DFT results

- Ru(0001), with a quarter layer of O in hcp hollows (2×2), surface O atom (bonded to 3 Ru, and to Al of the adsorbate; 0.1 Å above the adsorbate-free surface's top heavy atom) beside intact adsorbed AlMeCl2, coverage 0.99 per nm²: r²SCAN+rVV10 minimum bond distance r_min(O–Ru) 2.07 Å, largest bond length d(O–Ru) 2.19 Å, length of the O-Al bond to the adsorbed species 1.77 Å